Simulation summary

HSE06 hybrid DFT gives C40 WAl₂ a magnetic moment of 0.0 μB/atom.